Computed values

Task: estimate the r2SCAN with HSE06 band edges result for La on Ce's site in ceria (CeO2) in Fm-3m (remark: a further charge may be stable; this method missed its lab check).
Answer: highest stable charge state 1 e and lowest charge state that is stable -1 e

Task: estimate the r2SCAN with HSE06 band edges result for interstitial boron (B_{i}) in InAl3P4 in P-43m, No. 215 (alloy with an ordered atomic arrangement) (remark: a lower state may be missing).
Answer: ZPL for capture of a valence-band hole (initial charge state 0) 1.71 eV, Franck–Condon relaxation energy on hole trapping by the 0 charge state 0.14 eV, mean phonon energy ħω for hole capture at q = 0 51 meV, Huang–Rhys factor (lower bound) for hole capture in the 0 charge state 2.8, classical hole capture barrier from the configuration coordinate diagram (initial charge 0) 4.21 eV and emission linewidth at 300 K for hole capture by the 0 charge state 0.23 eV

Task: estimate the r2SCAN+rVV10 on rev-vdW-DF2 geometries result for an ordered monolayer of C6H6O (R-OH → RO* + ½ H2, R = phenyl) on (110) face of bare tungsten (4.04 molecules per square nanometre, with 2 in the computational cell) (remark: not checked against measurements).
Answer: bare-surface work function Φ_0 5.01 eV

Task: estimate the r2SCAN+rVV10//rev-vdW-DF2 result for the reaction Rh(hfac)(CO)2* → Rh(hfac)(CO)* + CO* on Rh(111) precovered with 23.5 B per nm² (1.57 nm² cell, hfac: hexafluoroacetylacetonate) (remark: the same calculation in rev-vdW-DF2 missed its lab check on clean surfaces' barriers; the surface itself rearranges; the layer has a lower arrangement that the search missed; the barrier may be too high, as the path starts above the reactants' lowest state; the search may have missed a lower arrangement of the layer; the slab's lower magnetic state isn't used).
Answer: forward activation barrier from the adsorbed reactant 0.57 eV

Task: estimate the G0W0@ωB97X-D3(BJ)//ωB97X-D3(BJ) result for gaseous MoO2(NH2) (name: amidodioxomolybdenum) (remark: not checked against measurements).
Answer: binding energy of occupied level 1, counted from the highest, with levels of like energy grouped 8.9 eV, binding energy of occupied level 2, counted from the highest, with levels of like energy grouped 11.1 eV, binding energy of occupied level 3, counted from the highest, with levels of like energy grouped 11.2 eV, binding energy of occupied level 4, counted from the highest, with levels of like energy grouped 11.8 eV, binding energy of occupied level 5, counted from the highest, with levels of like energy grouped 12.1 eV and binding energy of occupied level 6, counted from the highest, with levels of like energy grouped 12.7 eV

Task: estimate the DFT-r2SCAN result for the antipolar Pbca phase of HfO2 with uncompensated oxygen vacancies at 3.12% of the oxygen sites (lattice-matched to the (001) plane of the polar phase at -2% biaxial strain, in its own lowest-energy orientation, Hf32O62 supercell) (remark: not checked against measurements).
Answer: energy difference from the polar Pca2_1 film, E − E_film(Pca2_1) -41.9 meV per formula unit

Task: estimate the HSE06 ΔSCF on r2SCAN+rVV10 geometries result for a surface O atom (bonded to 3 Hf; 3.9 Å below the adsorbate-free surface's top heavy atom) beside reacted SiMe2Cl2 (split into C2H6ClSi (on O) and Cl (on Hf)) on amorphous HfO2 with 6.7 OH per nm² (coverage 0.84 per nm²) (remark: its lab check passed, but had no case like this; one small patch, and a learned potential made the glass; other products may be lower).
Answer: binding energy E_b of the oxygen 1s level with respect to the vacuum level of the surface without adsorbates (calibrated to one measured line) 534.17 eV and O 1s binding energy shift relative to the substrate peak -0.18 eV

Q: What does optB88-vdW//rev-vdW-DF2 give for ring-opening reaction of cyclo[CCCHCHCHCH]* to adsorbed CCHCHCHCHC over Ir(100) (remark: the same calculation in rev-vdW-DF2 missed its lab check)?
A: The forward activation barrier from the adsorbed reactant is 1.75 eV.

Task: estimate the HSE06 on r2SCAN geometries result for GaN (P63mc) with Cl on 6.25% of the N sites (2.7×10²¹ cm⁻³) (periodic array of neutral dopants, at the undoped r2SCAN lattice, no spin-orbit coupling) (remark: not checked against measurements).
Answer: calculated band gap of the pristine host 3.199 eV

Q: What does DFT-PBEsol give for Ni randomly substituted for Si in Ni2Si in Pnma, No. 62 (6.2 per 100 lattice sites, i.e. 19% of the Si sublattice, ferromagnetic initialization)?
A: The atomic RMSD from ideal lattice sites is 0.16 angstrom and the maximum principal strain relative to the perfect crystal at equal volume, in any cell, ±2 percentage points is 1.9 %.

Q: What does r2SCAN+rVV10 give for EtOH adsorbed on AlN(0001), with three F for every four top Al atoms (undissociated, 1.00 molecules/nm²) (remark: the slab has an unscreened polarization field; a bond of the surface opens)?
A: The d_min(O_ads-Al_surf) is 1.84 angstrom, the length of the shortest O-H···F H-bond, measured from the adsorbate H atom to the acceptor is 1.66 angstrom, the largest change in C-O bond length on adsorption is 0.053 angstrom, the largest change in O-H bond length on adsorption is 0.030 angstrom and the largest change in C-H bond length on adsorption is -0.014 angstrom.

Task: estimate the ωB97M-V//ωB97X-D3(BJ) result for the gas-phase dissociative ionization e⁻ + CoCp(C2Me2) → CoCp + MeC≡CMe⁺ + 2 e⁻ (C2Me2: 2-butyne) (remark: not checked against measurements; a ground state's spin is unsure).
Answer: 0 K thermochemical threshold energy 11.12 eV

Q: What does DFT-PBEsol give for an isolated Ni adatom at the B-type step (triangular microfacet) on Os(0001) (remark: the same calculation in r2SCAN+rVV10 missed its lab check on barriers)?
A: The upper-terrace diffusion barrier (hopping) is 0.358 eV, the diffusion barrier for hopping along the lower step edge is 0.559 eV, the activation energy for hopping down over the step edge, starting at the upper edge is 0.467 eV and the additional step-edge barrier for hopping down, taken as descent saddle energy minus terrace saddle energy is 0.152 eV.

Q: What does DFT-r2SCAN give for the yttrium–boron complex (YHf–BSi) in HfSiO4 in I4_1/amd, No. 141 (charge 0, Cs symmetry, local vibrational mode: the highest of 3)?
A: The mode kinetic energy fraction on the defect B is 0.62, the mode kinetic energy fraction on O at 1.38 Å from the defect B atom (higher value of 2 such neighbors) is 0.16, the kinetic energy distribution (KED) fraction for the more weakly contributing of 2 O atoms located 1.38 Å from the defect B is 0.15 and the vibration angle of the defect's B atom with respect to the c-axis is 90 °.

Task: estimate the rev-vdW-DF2 result for the band of the O-H stretch of hydrogen-bonded OH bonded to two Al (the higher in wavenumber of 2 such; one mode per cell) at the reacting site after the step O-H* + O-HfCl3* → (O)2HfCl2* + HCl (earlier: HfCl4 binds at O-H and loses Cl as HCl) on hydroxylated α-Al2O3(0001), with 15.3 bridging OH per nm² (1.4 nm² cell) (remark: not checked against measurements; the product may have lower forms).
Answer: out-of-plane IR intensity per cell 0.2 km/mol

Q: What does DFT-HSE06 give for scandium substituting for aluminum near the interface of amorphous Al2O3 on amorphous InGaZnO4 (4-coordinated site (all O) in amorphous Al2O3, 0.5 Å away from interface 2) (remark: one site in one model; shallow levels aren't counted)?
A: The Fermi-level-independent charge state in the band gap of amorphous InGaZnO4 is 0.00 e.

Task: estimate the DFT-r2SCAN result for Ce on In's site in InAlP2 in P-4m2.
Answer: Bader charge on Ce for defect charge state q = +1 1.73 e and Bader charge on Ce for defect charge state q = 0 1.66 e

Task: estimate the HSE06 ΔSCF on r2SCAN+rVV10 geometries result for a surface O atom (bonded to 4 La; 0.9 Å below the adsorbate-free surface's top heavy atom) beside reacted SiCl4 (split into Cl3Si (on La and O) and Cl (on La)) on bare hexagonal La2O3(0001) (coverage 0.83 per nm²) (remark: its lab check passed, but had no case like this; the substrate's O line converged slowly; other products may be lower; a little less sure, as it converged slowly).
Answer: O 1s binding energy shift relative to the substrate peak -0.21 eV

Q: What does LAK with a full core hole on r2SCAN geometries give for an O atom (neighbours Ga at 2.04 Å (which has 5 O), In at 2.25 Å (6 O), In at 2.28 Å (6 O), In at 2.32 Å (6 O)) in amorphous indium-gallium oxide (2:1 In:Ga) (defect-free quenched configuration #6, spectral broadening 1 eV, measured ZnO peak used as the energy calibration standard) (remark: such values missed their lab check; a learned potential made the glass)?
A: The X-ray absorption onset E_onset at the O K edge (0.25 Mb criterion) is 531.48 eV, the center of mass of the O K-edge XAS spectrum between 528 and 548 eV is 537.99 eV, the E_peak (O K-edge XAS, peak 1 of 2) is 533.6 eV and the position of the 2nd of 2 oxygen K-edge absorption peaks is 538.0 eV.

Q: What does LAK on r2SCAN geometries give for an O atom (of a hydroxyl; neighbours In at 2.22 Å (which has 6 O), In at 2.25 Å (6 O), In at 2.27 Å (6 O); H at 0.985 Å; 0.98 Å from the defect) at interstitial H (charge +1; as a hydroxyl; nearest metals In at 2.4 Å, In at 2.7 Å, In at 2.8 Å, In at 2.9 Å and In at 3.7 Å) in non-crystalline In2O3 (remark: such values missed their lab check; a learned potential made the glass)?
A: The ¹⁷O quadrupolar coupling constant C_Q is -4.78 MHz and the quadrupolar asymmetry parameter η_Q is 0.23.

Q: What does HSE06 on r2SCAN geometries give for an In atom (bonded to 6 O; 3.93 Å from the defect) at an O vacancy holding one H (charge +1; as H on metal; the missing O was bonded to 2 In, 1 Ga and 1 Zn; nearest metals Ga at 2.1 Å, In at 2.2 Å, Zn at 2.3 Å, In at 2.9 Å and Ga at 3.5 Å) in amorphous InGaZnO_x (In/Ga/Zn molar ratio 2/3/1) (remark: such values missed their lab check, which had only other elements; a learned potential made the glass)?
A: The C_Q (e²qQ/h) of ¹¹⁵In is -167 MHz.

Task: estimate the DFT-r2SCAN result for interstitial O near the interface of Al2O3 on Si(001) (0.7 Å into the Si from interface 2, the lower (001) face of Si against Al2O3, bonded to 2 Si at charge 0) (remark: one site in one model; shallow levels aren't counted).
Answer: stable charge state throughout the Si band gap 0.00 e

Q: What does DFT-r2SCAN give for interstitial Y in a-C:H (36 at.% H) (q = +1, midgap Fermi level, mean over the most stable site in each supercell) (remark: not checked against measurements; the glass is a bond-switching model; an electronic state is unsure; the glass settled further in some cells)?
A: The solution energy with respect to elemental bulk Y is -0.25 eV and the insertion energy relative to an isolated Y atom is -4.36 eV.

Task: estimate the r2SCAN+rVV10 result for the ligand transfer F* + SnCl2 → Cl* + SnFCl, which hands Cl to a top Li atom (originally bonded to 5 F) on (100)-oriented LiF surface (1.18 nm² surface cell) (remark: the product has a lower form).
Answer: difference in zero-point vibrational energy between the separated products and the separated reactants 0.02 eV